Simulation summary

crystal; system; functional; remark; charge state stable throughout the band gap of ZnO [e]
Al on Zn's site near the interface of amorphous Al2O3 on ZnO(11-20); z = 2.3 Å into ZnO, with z = 0 at interface 1; TASK; "one site in one model; shallow levels aren't counted"; 1